Simulation summary

Compound; Space group; Functional; Result
lanthanum hafnium fluoride (LaHf2F11); Ibam, orthorhombic; DFT (r2SCAN); "La root mean square displacement (1D RMSD) at 0 K 0.032 Å; Hf root mean square displacement (1D RMSD) at 0 K 0.028 Å; F root mean square displacement (1D RMSD) at 0 K 0.069 Å"
calcium chromium fluoride (CaCrF4); I4/mcm, tetragonal; r2SCAN+U; "Ca root mean square displacement (1D RMSD) at 0 K 0.047 Å; Cr root mean square displacement (1D RMSD) at 0 K 0.045 Å; F root mean square displacement (1D RMSD) at 0 K 0.064 Å"
Na2SnF6 (sodium hexafluorostannate(IV)); P42/mnm, tetragonal; DFT (r2SCAN); "Na root mean square displacement (1D RMSD) at 0 K 0.066 Å; Sn root mean square displacement (1D RMSD) at 0 K 0.037 Å; F root mean square displacement (1D RMSD) at 0 K 0.070 Å"
CaMn4Al8; I4/mmm; DFT (r2SCAN); "Ca root mean square displacement (1D RMSD) at 0 K 0.049 Å; Mn root mean square displacement (1D RMSD) at 0 K 0.041 Å; Al root mean square displacement (1D RMSD) at 0 K 0.053 Å"
cesium nickel iodide (CsNiI3); P63/mmc, hexagonal; r2SCAN+U+rVV10; "Cs root mean square displacement (1D RMSD) at 0 K 0.055 Å; Ni root mean square displacement (1D RMSD) at 0 K 0.051 Å; I root mean square displacement (1D RMSD) at 0 K 0.047 Å"
Fr2TcF6; P-3m1; DFT (r2SCAN); "Fr root mean square displacement (1D RMSD) at 0 K 0.042 Å; Tc root mean square displacement (1D RMSD) at 0 K 0.041 Å; F root mean square displacement (1D RMSD) at 0 K 0.073 Å"
Ca2AlTaO6; P21/c; DFT (r2SCAN); "Ca root mean square displacement (1D RMSD) at 0 K 0.048 Å; Al root mean square displacement (1D RMSD) at 0 K 0.042 Å; Ta root mean square displacement (1D RMSD) at 0 K 0.026 Å; O root mean square displacement (1D RMSD) at 0 K 0.054 Å"
trigonal antimony(III) iodide; -; r2SCAN+rVV10; "Sb root mean square displacement (1D RMSD) at 0 K 0.047 Å; I root mean square displacement (1D RMSD) at 0 K 0.050 Å"
BiSbTe3; R3m; r2SCAN+rVV10; "Bi root mean square displacement (1D RMSD) at 0 K 0.039 Å; Sb root mean square displacement (1D RMSD) at 0 K 0.045 Å; Te root mean square displacement (1D RMSD) at 0 K 0.042 Å"
Ni4Ge3Si; P21/m, monoclinic; DFT (r2SCAN); "Ni root mean square displacement (1D RMSD) at 0 K 0.041 Å; Ge root mean square displacement (1D RMSD) at 0 K 0.039 Å; Si root mean square displacement (1D RMSD) at 0 K 0.048 Å"
Mg2TeS; I-42d, tetragonal; r2SCAN+rVV10; "Mg root mean square displacement (1D RMSD) at 0 K 0.062 Å; Te root mean square displacement (1D RMSD) at 0 K 0.043 Å; S root mean square displacement (1D RMSD) at 0 K 0.055 Å"
kotulskite (palladium monotelluride); -; DFT (r2SCAN); "Pd root mean square displacement (1D RMSD) at 0 K 0.043 Å; Te root mean square displacement (1D RMSD) at 0 K 0.039 Å"
BiIn2SbO8; Cmmm, orthorhombic; DFT (r2SCAN); "Bi root mean square displacement (1D RMSD) at 0 K 0.027 Å; In root mean square displacement (1D RMSD) at 0 K 0.032 Å; Sb root mean square displacement (1D RMSD) at 0 K 0.029 Å; O root mean square displacement (1D RMSD) at 0 K 0.057 Å"
HoAsSe; Pnma, orthorhombic; DFT (r2SCAN); "Ho root mean square displacement (1D RMSD) at 0 K 0.033 Å; As root mean square displacement (1D RMSD) at 0 K 0.041 Å; Se root mean square displacement (1D RMSD) at 0 K 0.039 Å"
alpha-Ta5Si3; I4/mcm; DFT (r2SCAN); "Ta root mean square displacement (1D RMSD) at 0 K 0.027 Å; Si root mean square displacement (1D RMSD) at 0 K 0.042 Å"
TbCoO3; Pnma; r2SCAN+U; "Tb root mean square displacement (1D RMSD) at 0 K 0.030 Å; Co root mean square displacement (1D RMSD) at 0 K 0.032 Å; O root mean square displacement (1D RMSD) at 0 K 0.051 Å"
Cu2FeSnS4; P-42m; DFT (r2SCAN); "Cu root mean square displacement (1D RMSD) at 0 K 0.053 Å; Fe root mean square displacement (1D RMSD) at 0 K 0.048 Å; Sn root mean square displacement (1D RMSD) at 0 K 0.039 Å; S root mean square displacement (1D RMSD) at 0 K 0.051 Å"
Ca3La3(BO3)5; P63mc, hexagonal; DFT (r2SCAN); "Ca root mean square displacement (1D RMSD) at 0 K 0.045 Å; La root mean square displacement (1D RMSD) at 0 K 0.033 Å; B root mean square displacement (1D RMSD) at 0 K 0.052 Å; O root mean square displacement (1D RMSD) at 0 K 0.059 Å"
Mn3Sb4(N2H4)2(OH)2S8; P-1, triclinic; r2SCAN+rVV10; "Mn root mean square displacement (1D RMSD) at 0 K 0.053 Å; Sb root mean square displacement (1D RMSD) at 0 K 0.043 Å; O root mean square displacement (1D RMSD) at 0 K 0.063 Å; N root mean square displacement (1D RMSD) at 0 K 0.068 Å; H root mean square displacement (1D RMSD) at 0 K 0.143 Å; S root mean square displacement (1D RMSD) at 0 K 0.057 Å"
α-titanium silicocarbide; -; DFT (r2SCAN); "Ti root mean square displacement (1D RMSD) at 0 K 0.036 Å; Si root mean square displacement (1D RMSD) at 0 K 0.057 Å; C root mean square displacement (1D RMSD) at 0 K 0.050 Å"
Zr6Ni16Ge7; Fm-3m; DFT (r2SCAN); "Zr root mean square displacement (1D RMSD) at 0 K 0.035 Å; Ni root mean square displacement (1D RMSD) at 0 K 0.041 Å; Ge root mean square displacement (1D RMSD) at 0 K 0.037 Å"
rubidium chromium sulfide (RbCr3S3); P63/m, hexagonal; DFT (r2SCAN); "Rb root mean square displacement (1D RMSD) at 0 K 0.057 Å; Cr root mean square displacement (1D RMSD) at 0 K 0.046 Å; S root mean square displacement (1D RMSD) at 0 K 0.053 Å"
Ba2MgSeO6; Fm-3m, cubic; DFT (r2SCAN); "Ba root mean square displacement (1D RMSD) at 0 K 0.032 Å; Mg root mean square displacement (1D RMSD) at 0 K 0.055 Å; Se root mean square displacement (1D RMSD) at 0 K 0.031 Å; O root mean square displacement (1D RMSD) at 0 K 0.055 Å"
ErSCl; Pmmn, orthorhombic; r2SCAN+rVV10; "Er root mean square displacement (1D RMSD) at 0 K 0.036 Å; S root mean square displacement (1D RMSD) at 0 K 0.051 Å; Cl root mean square displacement (1D RMSD) at 0 K 0.061 Å"